DFT results

Formula  Symmetry  System  experiment  Theory  Remark  Result
Ir10NiAg  I4/mmm  -  -  DFT (LDA)  doubtful: it includes the strain energy of another functional's geometry  formation energy 0.13 eV/atom
BaMgS2O8  R-3  -1.2% biaxial strain in the (10-10) plane  -  SevenNet-0+D3(BJ) (machine-learned potential)  -  total energy per atom referenced to zero strain 1.234 meV per atom; mean in-plane stress (negative in compression) -1.314 GPa
Ti2MoC  C2/m  -  -  DFT-PBEsol  -  bulk modulus 199 GPa
Mn2OsSi  Pmmm  (100)-plane biaxial strain: +2.4%, cell clamped out of plane  -  PBEsol+DMFT  -  max. long-lived d moment (PM state) 2.753 μ_B; largest equal-time local magnetic moment of any d shell 3.087 μ_B
In3Au4Sn  Im-3m  -  -  rev-vdW-DF2  -  mean density of states in a window of roughly ±0.2 eV centred on E_F 0.384 states/eV per atom
CdAs2  I4_122  -  band gap 1.0 eV (approximate value, crystalline)  r2SCAN50  -  theoretical energy gap 3.19 eV
Al3As2Sb  I-4m2  biaxial ε_∥ = +1.5%, (110) plane  -  DFT-HSE06  -  theoretical energy gap 1.65 eV
GaN  -  shear strain of +2.25% between the [11-20] and [1-100] directions  GaN (P63mc): thermal conductivity 2 W/(cm K) (single crystal, 1e+18 carriers per cm³, in the basal plane, 298 K, n-type, laser flash); unstrained GaN (P63mc): thermal conductivity 2 W/(cm K) (approximate), thermal conductivity 200 W/(m K) (along c)  DFT-r2SCAN  -  lowest zone-center optical phonon frequency (negative if imaginary) 141.3 cm-1; average lattice thermal conductivity at room temperature 224.4 W m-1 K-1; κ_ph(300 K) perpendicular to the c axis 228.7 W m-1 K-1; lattice contribution to the c-axis thermal conductivity at room temperature 215.9 W m-1 K-1; direction-averaged lattice contribution to the thermal conductivity at room temperature with every element isotopically pure 310.2 W m-1 K-1
YHBrI  R3m  -  -  HSE06+D3(BJ)  -  lowest zone-center optical phonon frequency (negative if imaginary) 92.45 cm-1
KLi2PS4  I-42m  -  -  SevenNet-0 (machine-learned potential)  -  volume per atom 22.1 Å³ per atom
LaPdGe  P6_3/mmc  -  -  DFT-PBEsol  -  ρλ along the c-axis 11.45 10⁻¹⁶ Ω m²
CuAlI4  I-4  -  -  PET-MAD-S 1.6 (machine-learned potential)  -  volume per atom 37.0 Å³ per atom
α-SnSe  -  shear strain of +6.75% between the [010] and [100] directions  -  rVV10  -  lowest zone-center optical phonon frequency (negative if imaginary) 22.38 cm-1
CuAgCdSnSTe3  P1  -  -  HSE12s  -  volume per atom 29.7 Å³ per atom
SrSb2Sc2O7  R32  -  -  DFT-PBEsol  -  lowest zone-center optical phonon frequency (negative if imaginary) 31.28 cm-1; mean electronic dielectric constant ε_∞ 3.705; static refractive index n(0) averaged over directions 1.925
Ca4OS3  Pmn2_1  shear strain of +1.2% between the [100] and [010] directions  -  DFT-PBEsol  -  theoretical energy gap 2.81 eV